Simulation summary

| compound | symmetry | case | functional | remark | result |
|---|---|---|---|---|---|
| Ag2GaBS4 | No. 5 | - | HSE | - | volume 18.8 Å³/atom |
| HfTiNi2Cu2Ga2 | No. 115 | neutral Hf_Cu defect, 32-atom simulation cell | r²SCAN | doubtful: the result may have an error that comes from the set-up or the analysis | average outward breathing displacement of the defect's nearest neighbours 0.040 Å |
| PtPdIn (010) | No. 12 | 4.1 Å thick layer | BLYP | - | vacuum work function 4.15 eV |
| ditungsten trinitride | No. 8 | Sn_W defect (site 1 of 3), substitution level 1/12 | BEEF-vdW | doubtful: it includes the strain energy of another functional's geometry | energy of substitution 7.28 eV |
| CrIr4 (001) | No. 87 | 9.4 Å thick layer | LDA | - | vacuum work function 5.24 eV |
| SrInSn4 (010) | No. 71 | 7.0 Å thick layer | r²SCAN | - | electronic density of states near the Fermi level (within about 0.2 eV) 0.391 states/eV per atom |
| Nb15Ru | No. 221 | - | r²SCAN+D3(BJ) | - | electronic density of states near the Fermi level (within about 0.4 eV) 1.169 states/eV per atom |
| Nb5VMo6Si4 | No. 5 | - | PET-MAD-S 1.6 (machine-learned potential) | - | E_f -0.41 eV atom⁻¹ |
| Y2ZrRh3 (10-10) | No. 164 | 4.1 Å thick layer | MS-B86bl | doubtful: it includes the strain energy of another functional's geometry | surface energy per unit area 1.46 J m-2 |
| calcite CaCO3 | R-3c | P substituting for O, 1 in 24 | vdW-DF-C09 | - | net magnetic moment of the simulation cell (spin only) 1 μ_B; maximum local spin moment 0.719 μ_B |
| Hf2TaRu | P4/mmm | - | GGA-PBEsol | - | c13 129.7 GPa; c33 226.1 GPa; c44 91.02 GPa; ν_VRH 0.304; longitudinal sound velocity v_l (polycrystalline) 4.343 km s⁻¹; transverse acoustic velocity v_T in polycrystalline form 2.304 km s⁻¹ |
| PtPd3Te8 | No. 12 | Br_Te defect (site 2 of 3), substitution level 1/24 | r²SCAN-L | doubtful: it includes the strain energy of another functional's geometry | energy of substitution -0.15 eV |